First-principles data

Nb$_3$Al$_3$C in Fd$\bar{3}$m, No. 227 by r2SCAN meta-GGA → g(E$_F$) 0.39 per eV per atom
C$_4$H$_6$N$_{14}$Ni in P$\bar{1}$, No. 2 by r2SCAN+rVV10 shifted to the HSE06 gap → E$_{onset}$ (direct absorption, α = 1/μm) 4.42 eV, computed absorption edge offset above E$_g$ 0.36 eV, E$_{onset}$ (direct absorption, α = 10/μm) 4.44 eV, optical absorption coefficient for vertical transitions at a wavelength of 589 nm 0.00 per μm, ideal PCE at 0.5 μm absorber thickness (direct transitions only) 0.0 %
Hf$_2$PtAg$_3$ in P4mm, No. 99 by r2SCAN meta-GGA → hafnium 5d occupation number per atom 3.1, barycentre of the filled part of the Hf 5d band referenced to the Fermi energy -2.80 eV, platinum 5d occupation number per atom 8.9, barycentre of the filled part of the Pt 5d band referenced to the Fermi energy -3.75 eV, silver 4d occupation number per atom 9.7, barycentre of the filled part of the Ag 4d band referenced to the Fermi energy -5.65 eV
CaP6N12H4 in Cmce by r2SCAN meta-GGA → bulk elastic modulus 104 GPa
AgTiF$_6$ in P$\bar{1}$, No. 2 by r2SCAN meta-GGA → bulk elastic modulus 20 GPa
Ba2Ti6O13 in C2/m by r2SCAN+U → 44 component of the elastic stiffness tensor in Voigt notation 74.8 GPa, 55 component of the elastic stiffness tensor in Voigt notation 55.6 GPa, 66 component of the elastic stiffness tensor in Voigt notation 74.4 GPa, 15 component of the elastic stiffness tensor in Voigt notation 6.1 GPa, 25 component of the elastic stiffness tensor in Voigt notation 2.2 GPa, 35 component of the elastic stiffness tensor in Voigt notation 18.5 GPa
EuPt2Si2 in I4/mmm by r2SCAN meta-GGA → Drude plasma energy ħΩ_p 4.14 eV, rms band velocity at the Fermi level 4.22 ×10⁵ m/s, ρ$_0$ × λ 13.4 ×10⁻¹⁶ Ω m², plasma frequency along the direction where it is lowest 3.02 eV, Drude plasma energy (maximum over directions) 4.60 eV, product of resistivity and electron mean free path along the most favourable axis 11.0 ×10⁻¹⁶ Ω m²
Nb$_6$MoRu$_5$ in Immm, No. 71 by r2SCAN meta-GGA → niobium 4d occupation number per atom 4.0, barycentre of the filled part of the Nb 4d band referenced to the Fermi energy -3.32 eV, molybdenum 4d occupation number per atom 5.4, barycentre of the filled part of the Mo 4d band referenced to the Fermi energy -2.84 eV, ruthenium 4d occupation number per atom 7.2, barycentre of the filled part of the Ru 4d band referenced to the Fermi energy -3.43 eV